DFT results

LDA predicts that a C-on-P substitution ($\mathrm{C_{P}}$) in pyrite-type SiP$_2$ (site fraction 1/16) has a ΔE$_{sub}$ of 2.05 eV.
r2SCAN+rVV10 gives Sn substituting for Al in Li3Al2 in R-3m (under +1% of biaxial strain in the (0001) plane ({111} on the underlying cubic axes), 1 in 14) (remark: doubtful: it includes the strain energy of another functional's geometry) a ΔE$_{sub}$ of -0.58 eV.
PBEsol predicts that a Ga-on-Al substitution ($\mathrm{Ga_{Al}}$) (3-fold site) in Al$_2$NP in P3m1, no. 156 (-0.5% biaxial strain in the (0001) plane (indexed on the ordered cell), 1 in 18) has a ΔE$_{sub}$ of 1.21 eV.
PBE predicts that a Sr-on-Ba substitution ($\mathrm{Sr_{Ba}}$) (13-fold site) in Ba$_5$Si$_3$ in P4/ncc, no. 130 (site fraction 1/20) has a ΔE$_{sub}$ of -0.13 eV.
PET-OMat-S (machine-learned potential) predicts that an Ag-on-Mg substitution ($\mathrm{Ag_{Mg}}$) in MgCu$_3$S$_2$Se$_2$ in P3m1, no. 156 (site fraction 1/4) has a ΔE$_{sub}$ of 2.95 eV.
MACE-MPA-0 (machine-learned potential) predicts that an As-on-Te substitution ($\mathrm{As_{Te}}$) (next to 6 Ge) in Ge$_2$SbAuTe$_5$ in P3m1, no. 156 (site fraction 1/20) has a ΔE$_{sub}$ of 0.64 eV.
r2SCAN gives a Ta-on-Mo substitution ($\mathrm{Ta_{Mo}}$) in WMoO$_6$ in P4mm, no. 99 (site fraction 1/4) a ΔE$_{sub}$ of -1.42 eV.
optB88-vdW gives a Te-on-I substitution ($\mathrm{Te_{I}}$) (site 1 of 5) in Pb$_3$BrI$_5$ in P3m1, no. 156 (site fraction 1/20) (remark: doubtful: it includes the strain energy of another functional's geometry) a ΔE$_{sub}$ of 2.12 eV.
r2SCAN gives a Mo-on-Ta substitution ($\mathrm{Mo_{Ta}}$) (site 2 of 2) in Ta$_3$NbC$_4$ in Cmmm, no. 65 (site fraction 1/12) a ΔE$_{sub}$ of 1.66 eV.
PBE predicts that a B-on-C substitution ($\mathrm{B_{C}}$) in anti-CdI2-type Ta$_2$C (site fraction 1/9) (remark: doubtful: it includes the strain energy of another functional's geometry) has a ΔE$_{sub}$ of 0.65 eV.
PBE gives a Ga-on-Si substitution ($\mathrm{Ga_{Si}}$) (next to 3 Co and 6 Ti) in TiCoSi in P31m, no. 157 (site fraction 1/9) a ΔE$_{sub}$ of 1.21 eV.
BLYP gives a P-on-O substitution ($\mathrm{P_{O}}$) in beta-TaNO in P2$_1$/c, no. 14 (site fraction 1/8) (remark: doubtful: it includes the strain energy of another functional's geometry) a ΔE$_{sub}$ of 7.82 eV.
PBE predicts that a Ba-on-Rb substitution ($\mathrm{Ba_{Rb}}$) in RbBr in Immm, no. 71 (doped at 1 in 16, biaxially strained by +3% in the (110) plane) has a ΔE$_{sub}$ of 0.68 eV.
PBEsol gives Sb substituting for Sn in hexagonal diamond Sn in P63/mmc (1 in 36) a ΔE$_{sub}$ of 0.48 eV.
PBEsol gives a Ga-on-Sn substitution ($\mathrm{Ga_{Sn}}$) in stannite-type Cu$_2$ZnSnS$_4$ (site fraction 1/4) a ΔE$_{sub}$ of -0.69 eV.
PBE+D3(BJ) gives a Cl-on-Br substitution ($\mathrm{Cl_{Br}}$) (site 2 of 2) in SbBr$_3$ in C2/m, no. 12 (site fraction 1/24) a ΔE$_{sub}$ of -0.12 eV.